Simulation summary

a bilayer of ZrSSe (Se-Zr-S from the bottom) on ZrSe2 in AbC BaC stacking, sites lettered from the bottom, anions in capitals, strained to a common lattice
functional: DFT-LDA
remark: not checked against measurements; rough, as the gap is nearly or fully closed
total energy minus that of the AbC AcB-stacked structure: 3.70 meV per unit cell
interlayer spacing d (between the facing atomic planes): 2.929 Å
potential step (top vacuum minus bottom vacuum): -59.7 mV
ω_shear (rigid layers): 14.4 cm-1
rigid-layer LBM frequency: 36.4 cm-1